chalcopyrite In0.5Ga0.5Sb, (110)-oriented surface, 13.4 Å film
functional: HSE06 hybrid DFT
calculated E_gap: 1.07 eV
experimental value: bulk In0.5Ga0.5Sb (alloy, F-43m): band gap 0.34 eV

strontium tungsten silver oxide (Sr2WAgO6) in C2/m, #12, La(Sr) defect, 1 in 6
functional: HSE06 hybrid DFT
remark: doubtful: the cells may differ in a second way, such as a distortion that only some of them made, so their differences needn't come from the stated change
substitution energy: -4.12 eV

huntite-type TmAl3B4O12
functional: PBEsol+SOC
remark: doubtful
maximum atom-resolved spin moment: 1.630 μB
max. abs. orbital moment on a single atom: 2.815 μB

Hf2SnGeO8 in Pm
functional: r2SCAN meta-GGA
unit-cell edge length a: 4.702 Å
lattice constant b: 3.145 Å
c: 9.434 Å